1. hexagonal LaNbGe3 (P63/mmc): PBEsol θ_D from the mean sound velocity 364.9 K